Task: estimate the r2SCAN+rVV10 result for the etch step (*O)3Si(OH) + HF(g) + NH3(g) → (*O)3SiF + H2O(g) + NH3(g) (HF replacing OH, with NH3 as the proton's relay) on α-quartz SiO$_2$(10$\bar{1}$0) at 7.6 vicinal silanol groups/nm² (1.31 nm² cell) (remark: this method missed its lab check on barriers; a higher saddle may lie on the way; the saddle covers only a later part of the step).
Answer: transition-state energy (relative to the separated reactants) -0.69 eV

Q: What does r2SCAN+rVV10//rev-vdW-DF2 give for NiCl on Ni-terminated δ-Ni$_2$Si(100) (b < a < c setting) with 7.6 CH$_3$ nm⁻² preadsorbed (1.05 nm² cell) (remark: the same calculation in rev-vdW-DF2 missed its lab check on clean surfaces; the surface itself rearranges; the layer rearranges into a higher form than its reference, and a lower one may exist; the search may have missed a lower arrangement of the layer)?
A: The formation energy (against Ni(s), HCl(g) and H2(g)) is -0.20 eV and the change in adsorption energy from the clean surface (positive if weaker) is 1.25 eV.